Task: estimate the r2SCAN result for interstitial F in InGaZnO4 (P2/m) (with its cations ordered, in its lowest form at each charge) (remark: the same atoms are lower as another defect; one charge would lose its carrier to a band; not checked against measurements).
Answer: (+/0) charge transition level above the VBM -0.12 eV, pressure dependence of the (+1/0) level above E$_V$, d(E$_T$ − E$_V$)/dP -3 meV/GPa and pressure derivative of the (+1/0) level depth below the conduction-band minimum 22 meV/GPa